Computed values

When the neutral H interstitial (H_{i}) in trigonal PbSnS2 in P3m1 (simulation box of 36 atoms) is calculated with DFT-HSE06, the electronic density of states near the Fermi level (within about 0.4 eV) is 0.161 states/eV per atom.
We ran DFT-r2SCAN on a neutral Ru-on-Ir antisite (site 3 of 3) in RuIr3 in C2/m (32-atom cell) and found that its electronic density of states near the Fermi level (within about 0.4 eV) is 0.878 states/eV per atom.
When a neutral native Ti interstitial (Ti_{i}) in tetragonal MgTi4O8 in I-4m2 (simulation box of 26 atoms) is calculated with GFN1-xTB (tight binding), the electronic density of states near the Fermi level (within about 0.4 eV) is 1.132 states/eV per atom.
We ran r2SCAN+SOC on neutral antisite Ti on the Cu sublattice (TiCu) in tetragonal Ti3Ru2Cu in P4/mmm (simulation box of 24 atoms) and found that its electronic density of states near the Fermi level (within about 0.4 eV) is 0.777 states/eV per atom.
We ran DFT-PBEsol on a neutral Sc vacancy (next to 2 S and 4 Se) in Sc5Se4S in I4/m (30-atom cell) (remark: doubtful: the average over energy may be far from the value at the Fermi level itself, and can even change the other way) and found that its electronic density of states near the Fermi level (within about 0.4 eV) is 0.514 states/eV per atom.
We ran WC on a Te dopant on a Sb site (TeSb) in orthorhombic Cu3SbS4 in Pmn2_1 (1 out of 4) and found that its electronic density of states near the Fermi level (within about 0.4 eV) is 0.361 states/eV per atom.
We ran SG4 on monoclinic In6PSb5 in C2/m and found that its electronic density of states near the Fermi level (within about 0.4 eV) is 0.551 states/eV per atom.
We ran DFT-PBEsol on monoclinic Mn2Ir2Ni5 in C2/m and found that its electronic density of states near the Fermi level (within about 0.4 eV) is 1.318 states/eV per atom, its DOS spin polarization near E_F is 20.65 % and its largest local magnetic moment (spin contribution) is 2.630 μ_B.
When orthorhombic Ca2Au4Ga3Sn in C222 is calculated with DFT-HSE06, the electronic density of states near the Fermi level (within about 0.4 eV) is 0.333 states/eV per atom.
We ran rev-vdW-DF2 on tetragonal LaRhGa6 in P4/mmm and found that its electronic density of states near the Fermi level (within about 0.4 eV) is 0.321 states/eV per atom.
When orthorhombic CaAuBi in Cmc2_1 is calculated with DFT-r2SCAN, the electronic density of states near the Fermi level (within about 0.4 eV) is 0.177 states/eV per atom.
When an In dopant on a Ga site (InGa) in rhombohedral Y4PdAg2Ga in R-3m (1 out of 4) is calculated with DFT-r2SCAN, the electronic density of states near the Fermi level (within about 0.4 eV) is 0.610 states/eV per atom.
We ran DFT-r2SCAN on a Sn dopant on a Si site (SnSi) (next to 6 Cu and 3 Mg) in trigonal MgCuSi in P31m (1 out of 9) and found that its electronic density of states near the Fermi level (within about 0.4 eV) is 0.372 states/eV per atom.
We ran HISS on a neutral Y vacancy (VY) (next to 2 As, 1 P and 3 Te) in triclinic Y6As2PTe3 in P-1 (simulation box of 36 atoms) and found that its electronic density of states near the Fermi level (within about 0.4 eV) is 0.271 states/eV per atom.
When tetragonal ZrNi2 in I4/mmm is calculated with DFT-r2SCAN, the electronic density of states near the Fermi level (within about 0.4 eV) is 0.814 states/eV per atom.
When a Sb dopant on a Se site (Sb_{Se}) (site 1 of 2) in hexagonal VSe2 in P6_3/mmc (x_Sb = 12.5%) is calculated with rVV10+SOC, the electronic density of states near the Fermi level (within about 0.4 eV) is 0.599 states/eV per atom, the net spin magnetization integrated over the cell is 2.937 μ_B, the largest local magnetic moment (spin contribution) is 0.905 μ_B and the maximum absolute local orbital moment is 0.007 μ_B.
We ran DFT-PBEsol on monoclinic Au8Al in C2/m and found that its electronic density of states near the Fermi level (within about 0.4 eV) is 0.312 states/eV per atom.
When a Ga dopant on a Sn site (GaSn) in NiAs-type SnCu (1 out of 16) is calculated with r2SCAN+SOC, the electronic density of states near the Fermi level (within about 0.4 eV) is 0.278 states/eV per atom.
We ran rVV10 on NiNb2S4Se2 in C2/m and found that its electronic density of states near the Fermi level (within about 0.4 eV) is 0.209 states/eV per atom.
We ran DFT-r2SCAN on hexagonal YNi3Si2 in P6_3/mmc and found that its electronic density of states near the Fermi level (within about 0.4 eV) is 0.549 states/eV per atom.
When a Pt dopant on an Ir site (PtIr) (11-fold site) in rhombohedral Mg2Ta2Ir3 in R-3m (1 out of 12) is calculated with rev-vdW-DF2, the electronic density of states near the Fermi level (within about 0.4 eV) is 0.396 states/eV per atom.
When tetragonal WPt14Pd in P4/mmm is calculated with optB86b-vdW, the electronic density of states near the Fermi level (within about 0.4 eV) is 1.223 states/eV per atom.
We ran r2SCAN+SOC on trigonal Y3AgIn5 in P31m and found that its electronic density of states near the Fermi level (within about 0.4 eV) is 0.421 states/eV per atom.
When a neutral Au vacancy (VAu) (site 2 of 2) in orthorhombic ordered Zr1.5Ti1.5Au in Pmm2 (simulation box of 32 atoms) is calculated with DFT (LDA), the electronic density of states near the Fermi level (within about 0.4 eV) is 1.211 states/eV per atom.
We ran TASK on a Fe dopant on a Si site (FeSi) in hexagonal Hf5Si3 in P6_3/mcm (x_Fe = 16.7%) (remark: doubtful: the run may have ended in a false, metastable or unconverged electronic or spin state) and found that its electronic density of states near the Fermi level (within about 0.4 eV) is 0.617 states/eV per atom, its DOS spin polarization near E_F is 0.58 %, its net spin magnetization integrated over the cell is 0.178 μ_B and its largest local magnetic moment (spin contribution) is 0.060 μ_B.
We ran DFT-r2SCAN on a Ba dopant on a La site (BaLa) in tetragonal LaGa2Al2 in I4/mmm (1 out of 9) and found that its electronic density of states near the Fermi level (within about 0.4 eV) is 0.416 states/eV per atom.
We ran DFT-r2SCAN on a Sn dopant on a vanadium site (Sn_{V}) (site 6 of 6) in trigonal MgV2O4 in P3m1 (1 out of 12) and found that its electronic density of states near the Fermi level (within about 0.4 eV) is 0.385 states/eV per atom, its DOS spin polarization near E_F is 98.09 %, its net spin magnetization integrated over the cell is 21 μ_B and its largest local magnetic moment (spin contribution) is 1.632 μ_B.
When monoclinic ordered CuBr0.5Cl1.5 in Pm is calculated with optB88-vdW, the electronic density of states near the Fermi level (within about 0.4 eV) is 0.815 states/eV per atom and the largest local magnetic moment (spin contribution) is 0.001 μ_B.
When an I dopant on a Te site (ITe) in tetragonal ZrInTe in P4/nmm (1 out of 8) is calculated with DFT-HSE06, the electronic density of states near the Fermi level (within about 0.4 eV) is 0.356 states/eV per atom.
When a Sc dopant on a Hf site (ScHf) (next to 6 Au and 4 Rh) in tetragonal Hf2RhAu3 in P4mm (1 out of 8) is calculated with DFT-HSE06, the electronic density of states near the Fermi level (within about 0.4 eV) is 0.326 states/eV per atom.
We ran rVV10 on a neutral S vacancy (site 1 of 4) in HfSnS2Te2 in P3m1 (36-atom cell) and found that its electronic density of states near the Fermi level (within about 0.4 eV) is 0.499 states/eV per atom.
We ran DFT-r2SCAN on a Ge dopant on a Pt site (GePt) in L10 NiPt in P4/mmm (1 out of 16) and found that its electronic density of states near the Fermi level (within about 0.4 eV) is 0.926 states/eV per atom, its DOS spin polarization near E_F is -56.83 %, its net spin magnetization integrated over the cell is 19.35 μ_B and its largest local magnetic moment (spin contribution) is 0.980 μ_B.